First-principles data

1. WMoS3Se (P3m1), at a pressure of 3 GPa: PBE+D3(BJ) theoretical energy gap 0.58 eV